Calculated properties

With HSE06 on r²SCAN geometries, we obtain for a Ga atom (bonded to 4 O; 3.09 Å from the defect) at interstitial H (charge -1; as H on metal; nearest metals Ga at 1.6 Å, Zn at 2.3 Å, Zn at 2.5 Å, In at 3.1 Å and Ga at 3.1 Å) in melt-quenched amorphous InGaZnO4 (quench rate 270 K/ps) (remark: such values missed their lab check; a learned potential made the glass; usually not the lowest form at this charge) a ⁷¹Ga quadrupolar coupling constant C_Q of 21.7 MHz.